Task: estimate the CCSD(T)//ωB97X-D3(BJ) result for the dissociative (e,2e) reaction of gas-phase NiOF leading to neutral NiF and the O⁺ ion (remark: not checked against measurements; some of this molecule's thresholds have a large triples correction).
Answer: thermochemical threshold E$_{th}$(0 K) 17.67 eV

Task: estimate the PBE0-D3(BJ)//ωB97X-D3(BJ) result for the gas-phase ion-pair formation e⁻ + Si(SiMe3)Cl3 → SiCl3⁻ + SiMe3⁺ + e⁻ (remark: not checked against measurements).
Answer: thermochemical threshold E$_{th}$(0 K) 6.91 eV

Q: What does PBE0-D3(BJ)//ωB97X-D3(BJ) give for the dissociative (e,2e) reaction of gas-phase AlOF leading to neutral AlO and the F⁺ ion (remark: not checked against measurements)?
A: The thermochemical threshold E$_{th}$(0 K) is 23.10 eV.

Q: What does ωB97M-V//ωB97X-D3(BJ) give for the gas-phase ion-pair formation e⁻ + Ti(NEt2) → Ti⁻ + NEt2⁺ (rearranged) + e⁻ (remark: not checked against measurements; unsure, as CCSD(T) disagrees; a ground state's spin is unsure)?
A: The thermochemical threshold E$_{th}$(0 K) is 7.69 eV.